DFT results

## BaPd₅Ga₂ in #71
r2SCAN meta-GGA results
ρλ product along the least favorable axis: 28.8 ×10⁻¹⁶ Ω m²

## Y2ScZn3 in P-3m1
r2SCAN meta-GGA results
ρλ product along the least favorable axis: 14.0 ×10⁻¹⁶ Ω m²

## Sc4BiAs2 in Cmcm
r2SCAN meta-GGA results
ρλ product along the least favorable axis: 85.3 ×10⁻¹⁶ Ω m²

## SrC₈ in #70
r2SCAN meta-GGA results
ρλ product along the least favorable axis: 90.7 ×10⁻¹⁶ Ω m²